Calculated properties

## Ga1 Pt1 Si1 (space group P4/nmm), (101) surface, 10.1 Å thin film
DFT-r2SCAN results
specific surface energy: 1.01 J/m2

## Al1 Ge1 N2 Ti4 (space group P$\bar{6}$m2), (11$\bar{2}$0) surface, 4.5 Å thin film
DFT-HSE06 results
remark: doubtful: it includes the strain energy of another functional's geometry
specific surface energy: 2.17 J/m2